HSE06 hybrid DFT predicts that BiSbSe2S (Pnma) has a computed bandgap of 1.4 eV.

DD-r2SCANH with spin-orbit coupling predicts that RbBr5 (P63/mmc) has a computed bandgap of 1.8 eV.

r2SCAN+rVV10 predicts that CoNaP2S6 (P312) has a computed bandgap of 1.1 eV.

r2SCAN+rVV10 predicts that Rh2RbP2 (P4/nmm) has a computed bandgap of 0.0 eV.

HSE06 hybrid DFT gives Sr2KSbS4 (Cm) a computed bandgap of 2.2 eV.

HSE06 hybrid DFT gives CdCuSi3As5 (P1) a computed bandgap of 1.3 eV.

HSE06 hybrid DFT gives GaSnO4B (P1) a computed bandgap of 3.8 eV.

DFT-LDA predicts that AlNb2B3 (P6/mmm) has a computed bandgap of 0.0 eV.